Simulation summary

Sn5Ge4Si (R3m) / AM05 / formation enthalpy: 0.1 eV per atom
Ag3Rb5 (P3m1, no. 156) / PBE / formation enthalpy: 0.1 eV per atom
Sn6Fe6Lu (P6/mmm, no. 191) / PBE / formation enthalpy: -0.1 eV per atom
NbRuSr2O6 (P4/mmm, no. 123) / PBE / formation enthalpy: -2.4 eV per atom
GaB3N3As (Pmm2, no. 25) / PBE+D3(BJ) / formation enthalpy: -0.2 eV per atom
B1 VC / PBE / formation enthalpy: -0.5 eV per atom; vs experimental value: formation enthalpy = -101.9 kJ/mol (NaCl type)
Sn4SSeTe6 (Pm) / r2SCAN+rVV10 (remark: doubtful: it includes the strain energy of another functional's geometry) / formation enthalpy: -0.1 eV per atom
Co2RuNb (Pmm2, no. 25) / r2SCAN (remark: doubtful: it includes the strain energy of another functional's geometry) / formation enthalpy: 0.0 eV per atom
Al2Ta3Ti3C4 (P-3m1, no. 164) / SevenNet-l3i5 (machine-learned potential) / formation enthalpy: -0.8 eV per atom
MgZn3S4 (Pm-3m) / PBEsol / formation enthalpy: -0.8 eV per atom
Rh4V2O9 (Pbam, no. 55) / PBE+U / formation enthalpy: -1.3 eV per atom
ReBa3H7 (P63/mmc, no. 194) / PET-OMAD-S+D3(BJ) (machine-learned potential) / formation enthalpy: -0.4 eV per atom
InAgEu6 (P-6m2, no. 187) / PET-OMat-S (machine-learned potential) / formation enthalpy: -0.2 eV per atom
ZrHfCN (R3m, no. 160) / LAK (remark: doubtful: it includes the strain energy of another functional's geometry) / formation enthalpy: -1.4 eV per atom
Sb2Te3 (R-3m, no. 166) / LDA (remark: doubtful: it includes the strain energy of another functional's geometry) / formation enthalpy: -0.1 eV per atom; vs experimental value: formation enthalpy = -0.117 eV/atom (rhombohedral, 298 K)
Al2CS (R3m) / PBEsol / formation enthalpy: -0.5 eV per atom